Relaxed structures from a DFT study of the reaction Ni(CH2CHCH2)(Cp)* → Ni(Cp)* + CH2CHCH2* on Ni-terminated δ-Ni2Si(100) (axes b < a < c) precovered with 2.9 N(CH3)2 per nm²

They can include metastable forms and reference structures, such as a clean host or a free molecule. Learned potentials proposed many of the starting structures, and made any amorphous part.

A slab (C6H18N3Ni48Si24), relaxed in rev-vdW-DF2 with the first 32 atoms held:
99
Lattice="10.2355 0 0 -0.551 10.2207 0 0 0 25" pbc="T T F"
Ni 0.311 1.679 6
Ni 7.85 4.234 6
Ni 5.154 6.789 6
Ni 2.457 9.344 6
Ni 4.737 0.949 6.646
Ni 2.041 3.504 6.646
Ni 9.58 6.059 6.646
Ni 6.883 8.614 6.646
Si 9.008 0.055 6.872
Si 6.311 2.61 6.872
Si 3.615 5.165 6.872
Si 0.918 7.72 6.872
Si 2.542 1.332 7.232
Si -0.155 3.887 7.232
Si 7.384 6.443 7.232
Si 4.687 8.998 7.232
Ni 8.507 2.226 7.459
Ni 5.81 4.782 7.459
Ni 3.114 7.337 7.459
Ni 0.417 9.892 7.459
Ni 6.777 0.401 8.104
Ni 4.081 2.956 8.104
Ni 1.384 5.511 8.104
Ni 8.923 8.067 8.104
Ni 0.762 2.154 8.508
Ni 8.3 4.709 8.508
Ni 5.604 7.264 8.508
Ni 2.907 9.819 8.508
Ni 9.268 0.329 9.154
Ni 6.571 2.884 9.154
Ni 3.874 5.439 9.154
Ni 1.178 7.994 9.154
Si 2.305 3.78 9.312
Si 5.014 1.218 9.399
Si 9.816 6.337 9.368
Si 7.127 8.89 9.456
Si 8.721 2.474 9.76
Si 6.048 4.998 9.787
Si 3.349 7.588 9.773
Si 0.678 10.134 9.777
Ni 2.799 1.595 9.907
Ni 0.082 4.136 9.895
Ni 7.595 6.704 9.992
Ni 4.898 9.242 9.997
Ni 1.759 5.961 10.503
Ni 9.353 8.509 10.508
Ni 7.194 0.783 10.555
Ni 4.505 3.432 10.566
Ni 0.355 1.719 11.015
Ni 7.925 4.327 10.986
Ni 5.206 6.732 11.033
Ni 2.583 9.454 11.086
Ni 2.004 3.489 11.527
Ni 9.522 6.046 11.627
Ni 4.804 0.991 11.66
Ni 6.651 8.571 11.738
Si 8.953 0 12.106
Ni 8.46 2.242 12.092
Si 3.586 5.11 12.133
Ni 3.084 7.32 12.098
Si 2.538 1.334 12.216
Si -0.157 3.881 12.221
Si 0.845 7.637 12.237
Ni 0.415 9.869 12.172
Ni 5.842 4.622 12.306
Si 7.347 6.499 12.4
Si 4.49 9.111 12.692
Si 6.285 2.494 12.81
Ni 8.895 8.126 12.849
Ni 3.966 2.961 12.899
Ni 1.393 5.465 12.864
Ni 6.855 0.352 12.995
N 6.737 5.562 13.864
H 8.439 4.31 14.135
H 5.016 6.753 14.204
H 1.95 9.372 14.187
N 4.031 9.06 14.42
N 6.473 1.792 14.522
H 8.578 1.913 14.741
C 7.758 4.939 14.718
H 4.361 1.763 14.755
C 5.706 6.104 14.754
C 2.685 9.128 14.965
H 6.022 8.849 15.092
H 5.125 5.276 15.194
H 8.348 5.717 15.235
C 5.272 1.991 15.346
C 7.683 1.752 15.359
H 2.385 8.165 15.425
H 7.255 4.323 15.475
C 5.001 8.937 15.493
H 6.189 6.663 15.569
H 5.215 3.038 15.697
H 2.63 9.909 15.748
H 7.775 0.767 15.849
H 4.775 8.058 16.124
H 5.268 1.348 16.239
H 7.654 2.517 16.154
H 4.966 9.809 16.165
